Computed values

Compound & Symmetry & System & Theory & Remark & E$_{surf}$ [J/m2] \\
\hline
ordered Ta$_{0.5}$Nb$_{0.5}$C & #166 & (11$\bar{2}$0) face, 9.4 Å film & LDA & - & 3.68 \\
AgO & I41/a & (001) surface, 9.2 Å film & MACE-MPA-0 (machine-learned potential) & - & 0.58 \\
NdRh2Si2 & I4/mmm & (100) surface, 8.0 Å film & PBEsol & - & 2.01 \\
Ga3As2Sb & I-4m2 & (100) surface, 6.2 Å film & PBE+D3(BJ) & doubtful: it includes the strain energy of another functional's geometry & 0.77 \\